{"formula": "InSb (space group F-43m) doped with 9.0×10²⁰ cm⁻³ Sn occupying 6.25% of the In sublattice", "case": "periodically arranged neutral impurities, cell dimensions from r2SCAN+rVV10 for the undoped crystal, no spin-orbit interaction", "xc": "HSE06 on r2SCAN geometries", "remark": "this method missed its lab check; the mass is rough, as the band is strongly mixed; the sampled k-points may miss some valleys", "optical effective mass of the conduction electrons [m₀]": 0.200, "bare free-carrier plasmon energy [eV]": 2.49}
{"formula": "cubic SrTiO3 (Pm-3m) with W at 12.5% of the Ti positions and a dopant density of 2.1 × 10²¹ /cm³", "case": "periodic dopants in the neutral charge state, lattice vectors of the r2SCAN-relaxed undoped host, spin-orbit effects omitted", "xc": "r²SCAN", "remark": "the same calculation in HSE06 missed its lab check", "optical effective mass of the conduction electrons [m₀]": 0.838, "bare free-carrier plasmon energy [eV]": 2.63}
{"formula": "ZnO (P63mc) with Ge on 2.08% of the Zn sites (8.8×10²⁰ cm⁻³)", "case": "periodic array of neutral dopants, at the undoped r2SCAN lattice, site symmetry 3m, no spin-orbit coupling", "xc": "LAK on r2SCAN geometries", "remark": "the same calculation in HSE06 missed its lab check", "optical effective mass of the conduction electrons [m₀]": 0.524, "bare free-carrier plasmon energy [eV]": 2.16}
{"formula": "BP (F-43m) with Ge on 6.25% of the B sites (2.7×10²¹ cm⁻³)", "case": "periodic array of neutral dopants, at the undoped r2SCAN lattice, no spin-orbit coupling", "xc": "r²SCAN", "remark": "the same calculation in HSE06 missed its lab check", "optical effective mass of the conduction electrons [m₀]": 0.438, "bare free-carrier plasmon energy [eV]": 2.90}
{"formula": "BAs:S (F-43m, [S] = 2.3×10²¹ cm⁻³, 6.25% of the As sublattice)", "case": "periodic dopants in the neutral charge state, lattice vectors of the r2SCAN-relaxed undoped host, spin-orbit effects omitted", "xc": "LAK on r2SCAN geometries", "remark": "the same calculation in HSE06 missed its lab check", "optical effective mass of the conduction electrons [m₀]": 0.437, "bare free-carrier plasmon energy [eV]": 2.69}
{"formula": "orthorhombic MgZnO2 (Pmc2₁) doped with Hf at 3.12% of the Mg sites, i.e. 6.6×10²⁰ Hf per cm³", "case": "ordered alloy phase, periodic dopants in the neutral charge state, undoped r2SCAN lattice vectors, spin-orbit effects omitted", "xc": "LAK on r2SCAN geometries", "remark": "the same calculation in HSE06 missed its lab check", "optical effective mass of the conduction electrons [m₀]": 0.504, "bare free-carrier plasmon energy [eV]": 1.90}
{"formula": "Si-doped InAlP2 (P-4m2, 1.4×10²¹ cm⁻³, 12.5% of In sites substituted)", "case": "ordered alloy phase, periodic dopants in the neutral charge state, undoped r2SCAN lattice vectors, spin-orbit effects omitted", "xc": "TASK on r2SCAN geometries", "remark": "the same calculation in HSE06 missed its lab check; the band is ill-defined at some k-points; the sampled k-points may miss some valleys", "optical effective mass of the conduction electrons [m₀]": 0.458, "bare free-carrier plasmon energy [eV]": 2.02}
{"formula": "Tl-substituted R3m InGaZnO4 (Zn-site fraction 6.25%, dopant density 7.7×10²⁰ cm⁻³)", "case": "crystalline, separate Ga and Zn layers, periodic dopants (q = 0), undoped r2SCAN cell, w/o SOC", "xc": "r²SCAN", "remark": "the same calculation in HSE06 missed its lab check; the mass is rough, as the band is strongly mixed", "optical effective mass of the conduction electrons [m₀]": 0.436, "bare free-carrier plasmon energy [eV]": 1.56}